We ran DFT (PBE) on orthorhombic ordered Hf₀.₅Ti₀.₅Si₂ (#38) (-1.5% [001] uniaxial strain) and found that its strain-induced change in total energy is 1.735 meV atom⁻¹ and its uniaxial stress σ (positive in tension) is -2.306 GPa.

When rhombohedral ordered Ga₀.₅Al₀.₅As₀.₅Sb₀.₅ (#160) (-2% [0001] uniaxial strain) is calculated with DFT-LDA, the strain-induced change in total energy is 3.776 meV atom⁻¹ and the uniaxial stress σ (positive in tension) is -2.284 GPa.

When Cd2SeTe (R3m) (-1.5% biaxial strain in the (0001) plane) is calculated with bond-order (force field), the strain-induced change in total energy is 2.559 meV atom⁻¹ and the average in-plane stress (σxx + σyy)/2 (tensile > 0) is -1.028 GPa.

When a two-dimensional structure of BiClHf (in-plane εxx = εyy = +1%) is calculated with PET-OMat-S (machine-learned potential), the strain-induced change in total energy is 1.790 meV atom⁻¹ and the mean in-plane stress (σxx + σyy)/2 (negative in compression) is 0.843 N/m.

When orthorhombic CoFe₂Ni (#25) (strained +3.6% in shear between [001] and [010]) is calculated with EAM (force field), the strain-induced change in total energy is 0.399 meV atom⁻¹ and the τ_shear is 0.333 GPa.

We ran PET-MAD-S 1.6 (machine-learned potential) on tetragonal Al₄Sr (#139) ((100) biaxial strain, ε = +0.8%) and found that its strain-induced change in total energy is 0.816 meV atom⁻¹ and its average in-plane stress (σxx + σyy)/2 (tensile > 0) is 0.777 GPa.

We ran DFT (PBE) on AsGa ((001) biaxial strain, ε = -3%) and found that its strain-induced change in total energy is 15.12 meV atom⁻¹ and its average in-plane stress (σxx + σyy)/2 (tensile > 0) is -3.530 GPa.

We ran CHGNet 0.3.0+D3(BJ) (machine-learned potential) on tetragonal ordered Ba₀.₅Ca₀.₅TiO₃ (#123) ((001) biaxial strain, ε = +3%) and found that its strain-induced change in total energy is 20.79 meV atom⁻¹ and its average in-plane stress (σxx + σyy)/2 (tensile > 0) is 8.941 GPa.

When a two-dimensional structure of ordered InTe₀.₅Se₀.₅ (in-plane εxx = εyy = +1%) is calculated with PET-OMat-S (machine-learned potential), the strain-induced change in total energy is 1.406 meV atom⁻¹ and the mean in-plane stress (σxx + σyy)/2 (negative in compression) is 0.559 N/m.

When orthorhombic ordered Cd₀.₅Zn₀.₅Ge₂O₅ (#38) ((001) biaxial strain, ε = -2.4%) is calculated with DFT-LDA (remark: doubtful: it relaxed to a cell whose proportions differ from the given one's by over 8%), the strain-induced change in total energy is 9.018 meV atom⁻¹ and the average in-plane stress (σxx + σyy)/2 (tensile > 0) is -5.545 GPa.

We ran PET-OMat-S+D3(BJ) (machine-learned potential) on tetragonal ordered In₀.₄Ga₀.₆Sb (#119) ((001) biaxial strain, ε = +1.6%) and found that its strain-induced change in total energy is 2.779 meV atom⁻¹ and its average in-plane stress (σxx + σyy)/2 (tensile > 0) is 0.872 GPa.

When polar orthorhombic O₂Zr ((001) biaxial strain, ε = +2%) is calculated with r2SCAN meta-GGA (remark: doubtful), the strain-induced change in total energy is 10.88 meV atom⁻¹.

When Ge9Si (I-4m2) (+1.2% biaxial strain in the (001) plane) is calculated with GFN1-xTB (tight binding), the strain-induced change in total energy is 2.259 meV atom⁻¹ and the average in-plane stress (σxx + σyy)/2 (tensile > 0) is 1.222 GPa.

When rhombohedral LuRbSe₂ (#166) (strained +2.25% in shear between [112̄0] and [11̄00]) is calculated with revPBE+D3, the strain-induced change in total energy is 1.388 meV atom⁻¹ and the τ_shear is 0.646 GPa.

When tetragonal Ba₂O₆SnZr (#123) ((001) biaxial strain, ε = -0.5%) is calculated with PET-OMat-S+D3(BJ) (machine-learned potential), the strain-induced change in total energy is 0.734 meV atom⁻¹ and the average in-plane stress (σxx + σyy)/2 (tensile > 0) is -1.607 GPa.

When rhombohedral GaMgO₄Sc (#160) ((0001) biaxial strain, ε = -1.5%) is calculated with SevenNet-l3i5 (machine-learned potential), the strain-induced change in total energy is 4.210 meV atom⁻¹ and the average in-plane stress (σxx + σyy)/2 (tensile > 0) is -4.044 GPa.